Task: estimate the DFT-HSE06 result for interstitial Cr inside the layer in free-standing monolayer 2H-MoS2 (remark: the same atoms are lower as another defect; such sites, shapes and spins missed their lab check).
Answer: Cr–S bond length to the nearest neighbor (q = +1) 2.19 angstrom, Bader charge on Cr (q = +1) 0.99 e, Cr–S bond length to the nearest neighbor (q = 0) 2.18 angstrom, Bader charge on Cr (q = 0) 1.01 e, Cr–Mo bond length to the nearest neighbor (q = -1) 2.15 angstrom and Bader charge on Cr (q = -1) 0.98 e

Q: What does r2SCAN+rVV10 give for Cr_i in 1T-HfS2 (remark: this charge state isn't settled)?
A: The nearest-neighbor Cr-S distance (charge state +3) is 2.46 angstrom, the nearest-neighbor Cr-S distance (charge state +2) is 2.48 angstrom and the nearest-neighbor Cr-S distance (charge state +1) is 2.55 angstrom.